DFT results

MgIr2 [P63/mmc] was studied in r²SCAN+rVV10, from the Fermi surface, where its average plasma frequency equals 4.41 eV. Within r²SCAN, from the Fermi surface, Mn₂TbGe₂ [I4/mmm, #139] is found to have an average plasma frequency of 1.74 eV. Within r²SCAN, from the Fermi surface, Y2Ag3 [I4/mmm] is found to have an average plasma frequency of 4.26 eV. Within r²SCAN+rVV10, from the Fermi surface, BiY<sub>2</sub>Se [R-3m, rhombohedral] is found to have an average plasma frequency of 3.93 eV.